cation-ordered wurtzite Zn3WN4; HSE06; p-type Fermi surface complexity factor calculated with the HSE06 hybrid functional 0.9; m_h* in the lightest direction (HSE06) 1.12 mₑ; maximum effective mass of holes over all directions with the HSE06 hybrid functional 1.59 mₑ; smallest HSE06 direct gap between the top two valence bands near the band edge 0.44 eV; assured p-type complexity factor at the HSE06 level 0.9; assured hole DOS mass m_dh calculated with the HSE06 hybrid functional 1.27 mₑ
ZnSiAsP [I212121, orthorhombic]; HSE06; p-type Fermi surface complexity factor calculated with the HSE06 hybrid functional 1.0; m_h* in the lightest direction (HSE06) 0.43 mₑ; maximum effective mass of holes over all directions with the HSE06 hybrid functional 0.52 mₑ; smallest HSE06 direct gap between the top two valence bands near the band edge 0.02 eV; assured p-type complexity factor at the HSE06 level 1.0; assured hole DOS mass m_dh calculated with the HSE06 hybrid functional 0.48 mₑ
chalcopyrite MgSiP2; HSE06; p-type Fermi surface complexity factor calculated with the HSE06 hybrid functional 0.9; m_h* in the lightest direction (HSE06) 0.34 mₑ; maximum effective mass of holes over all directions with the HSE06 hybrid functional 0.61 mₑ; smallest HSE06 direct gap between the top two valence bands near the band edge 0.25 eV; assured p-type complexity factor at the HSE06 level 0.9; assured hole DOS mass m_dh calculated with the HSE06 hybrid functional 0.46 mₑ
GaS2 [P-1, triclinic]; HSE06; p-type Fermi surface complexity factor calculated with the HSE06 hybrid functional 2.3; m_h* in the lightest direction (HSE06) 1.76 mₑ; maximum effective mass of holes over all directions with the HSE06 hybrid functional 5.61 mₑ; smallest HSE06 direct gap between the top two valence bands near the band edge 1.53 eV; assured p-type complexity factor at the HSE06 level 2.3; assured hole DOS mass m_dh calculated with the HSE06 hybrid functional 4.08 mₑ
In2TeS2 [I41md, tetragonal]; HSE06; p-type Fermi surface complexity factor calculated with the HSE06 hybrid functional 0.6; m_h* in the lightest direction (HSE06) 1.74 mₑ; maximum effective mass of holes over all directions with the HSE06 hybrid functional 2.95 mₑ; smallest HSE06 direct gap between the top two valence bands near the band edge 0.14 eV; assured p-type complexity factor at the HSE06 level 0.6; assured hole DOS mass m_dh calculated with the HSE06 hybrid functional 1.08 mₑ
HgSnAs2 [I-42d]; HSE06; p-type Fermi surface complexity factor calculated with the HSE06 hybrid functional 2.1; m_h* in the lightest direction (HSE06) 0.29 mₑ; maximum effective mass of holes over all directions with the HSE06 hybrid functional 0.30 mₑ; smallest HSE06 direct gap between the top two valence bands near the band edge 0.26 eV; assured p-type complexity factor at the HSE06 level 2.1; assured hole DOS mass m_dh calculated with the HSE06 hybrid functional 0.47 mₑ
Ga2Se5 [C2/m, monoclinic]; HSE06; p-type Fermi surface complexity factor calculated with the HSE06 hybrid functional 5.3; m_h* in the lightest direction (HSE06) 0.22 mₑ; maximum effective mass of holes over all directions with the HSE06 hybrid functional 4.36 mₑ; smallest HSE06 direct gap between the top two valence bands near the band edge 0.43 eV; assured p-type complexity factor at the HSE06 level 5.3; assured hole DOS mass m_dh calculated with the HSE06 hybrid functional 1.49 mₑ
Ag2CdSiSe2S2 [C2, monoclinic]; HSE06; p-type Fermi surface complexity factor calculated with the HSE06 hybrid functional 2.2; m_h* in the lightest direction (HSE06) 0.67 mₑ; maximum effective mass of holes over all directions with the HSE06 hybrid functional 7.93 mₑ; smallest HSE06 direct gap between the top two valence bands near the band edge 0.08 eV; assured p-type complexity factor at the HSE06 level 2.2; assured hole DOS mass m_dh calculated with the HSE06 hybrid functional 1.69 mₑ
alpha-SnS [Pnma]; HSE06; p-type Fermi surface complexity factor calculated with the HSE06 hybrid functional 3.1; m_h* in the lightest direction (HSE06) 0.31 mₑ; maximum effective mass of holes over all directions with the HSE06 hybrid functional 3.10 mₑ; smallest HSE06 direct gap between the top two valence bands near the band edge 0.00 eV; assured p-type complexity factor at the HSE06 level 3.1; assured hole DOS mass m_dh calculated with the HSE06 hybrid functional 1.02 mₑ
PtSi3P2 [P1, triclinic]; HSE06; p-type Fermi surface complexity factor calculated with the HSE06 hybrid functional 1.5; m_h* in the lightest direction (HSE06) 0.20 mₑ; maximum effective mass of holes over all directions with the HSE06 hybrid functional 0.78 mₑ; smallest HSE06 direct gap between the top two valence bands near the band edge 0.24 eV; assured p-type complexity factor at the HSE06 level 1.5; assured hole DOS mass m_dh calculated with the HSE06 hybrid functional 0.49 mₑ
irarsite (IrAsS) [P213, cubic]; HSE06; p-type Fermi surface complexity factor calculated with the HSE06 hybrid functional 7.0; m_h* in the lightest direction (HSE06) 0.48 mₑ; maximum effective mass of holes over all directions with the HSE06 hybrid functional 0.48 mₑ; smallest HSE06 direct gap between the top two valence bands near the band edge 0.06 eV; assured p-type complexity factor at the HSE06 level 7.0; assured hole DOS mass m_dh calculated with the HSE06 hybrid functional 1.77 mₑ
ordered PbZr0.5Ti0.5O3 [I4mm, tetragonal]; HSE06; p-type Fermi surface complexity factor calculated with the HSE06 hybrid functional 2.2; m_h* in the lightest direction (HSE06) 0.46 mₑ; maximum effective mass of holes over all directions with the HSE06 hybrid functional 1.00 mₑ; smallest HSE06 direct gap between the top two valence bands near the band edge 0.70 eV; assured p-type complexity factor at the HSE06 level 2.2; assured hole DOS mass m_dh calculated with the HSE06 hybrid functional 0.96 mₑ
chalcopyrite CdSiAs2 [I-42d, tetragonal]; HSE06; p-type Fermi surface complexity factor calculated with the HSE06 hybrid functional 1.0; m_h* in the lightest direction (HSE06) 0.18 mₑ; maximum effective mass of holes over all directions with the HSE06 hybrid functional 0.43 mₑ; smallest HSE06 direct gap between the top two valence bands near the band edge 0.20 eV; assured p-type complexity factor at the HSE06 level 1.0; assured hole DOS mass m_dh calculated with the HSE06 hybrid functional 0.29 mₑ
AgGaSnS4 [I-4, tetragonal]; HSE06; p-type Fermi surface complexity factor calculated with the HSE06 hybrid functional 10.9; m_h* in the lightest direction (HSE06) 1.82 mₑ; maximum effective mass of holes over all directions with the HSE06 hybrid functional 2.39 mₑ; smallest HSE06 direct gap between the top two valence bands near the band edge 0.01 eV; assured p-type complexity factor at the HSE06 level 3.9; assured hole DOS mass m_dh calculated with the HSE06 hybrid functional 3.73 mₑ
RbPSe3 [P3121]; HSE06; p-type Fermi surface complexity factor calculated with the HSE06 hybrid functional 3.0; m_h* in the lightest direction (HSE06) 1.57 mₑ; smallest HSE06 direct gap between the top two valence bands near the band edge 0.01 eV; assured p-type complexity factor at the HSE06 level 3.0; assured hole DOS mass m_dh calculated with the HSE06 hybrid functional 4.89 mₑ